crystal; symmetry; functional; lowest q = 0 optical phonon frequency ν_opt (minus sign if imaginary) [cm-1]
γ-TiAl; P4/mmm; DFT (PBEsol); 272.4